{"compound": "Ti₂W₃C₂N₃", "space_group": "P6̄m2", "method": "r²SCAN", "formation energy [eV/atom]": -0.63}
{"compound": "CaCu₂Si₂N", "space_group": "I4/mmm", "method": "HSE06", "formation energy [eV/atom]": -0.40}